First-principles data

crystal & symmetry & system & functional & remark & surface energy per unit area [J/m^2] \\
\hline
Sc8Ti9SnB36 & R-3m & (10-14) surface & r2SCAN & - & 2.87 \\
Ca3MgSn2O8 & C2/c & (100) surface & r2SCAN & perhaps lowered by a distortion & 1.07 \\
NiTeO$_{3}$(110) surface & Pnma & - & r2SCAN+U & - & 0.61 \\
InBi$_{3}$S$_{6}$(10$\bar{1}$7) surface & R3m & - & r2SCAN & - & 0.35 \\
RhMnGe(112) surface & Pnma & - & r2SCAN & - & 1.46 \\
SnAlCuSe$_{4}$(103) surface & I$\bar{4}$ & - & r2SCAN & may be polar & 0.54 \\
In$_{2}$GeSe(110) surface & I$\bar{4}$2d & - & r2SCAN+rVV10 & - & 0.59 \\
Fe$_{3}$Zr$_{2}$Ge(0001) surface & P6$_{3}$/mmc & - & r2SCAN & - & 2.25 \\